compound & case & functional & remark & adsorption energy before reaction (negative if bound) [eV] & reaction energy (from the separated reactants to the product) [eV] \\
\hline
H-terminated Si(100)-(2×1), one H per dimer atom & etch step H2O2(g) → H2O (near the surface, with no covalent bond to it) + O (on its neighbour Si and a further Si), with the surface's Si-Si parted (the first reaction of H2O2 near the Ge-Si back bond of (*Si)2(*SiH)GeH; Ge in place of the reacting Si atom), surface area of 1.18 nm² per cell & RPBE//r2SCAN+rVV10 & not checked against measurements & 0.14 & -3.95 \\